First-principles data

| Formula | Symmetry | Case | Theory | Result |
|---|---|---|---|---|
| lutetium orthotantalate (LuTaO4) | Pc, no. 7 | (010) surface plane, film thickness 15.1 Å | PBE+rVV10L | calculated smallest direct gap 3.834 eV |
| TaWC (tantalum tungsten carbide) | P3m1, no. 156 | - | PET-MAD-S 1.6 (machine-learned potential) | volume 13.1 Å³ per atom |
| Ca4ZnO5 (calcium zinc oxide) | I4/m, no. 87 | (110) surface plane, film thickness 21.1 Å | HSE06@PBE | electron affinity 1.17 eV |
| L12 Au3Pt | - | - | PW91 | energy of formation 0.04 eV per atom |